Simulation summary

(100) Al2Ni3Co2 surface in C2/m, 11.2 Å thick
functional: MEAM (force field)
surface formation energy: 2.07 J m-2

(001) ScSbO4 surface in P21/c, 10.5 Å thick
functional: r2SCAN+D3(BJ)
ionization potential (IP): 7.13 eV

Ba3OS2 in P-3m1, neutral sulfur self-interstitial (S_i), 24-atom cell, μ_i = μ_i(pure element)
functional: DFT-r2SCAN
E_form: 0.15 eV

In6N2PAs3 in P1
functional: DFT-PBEsol
unit cell dimension a: 3.972 angstrom
lattice parameter b: 7.034 angstrom
lattice parameter c: 10.61 angstrom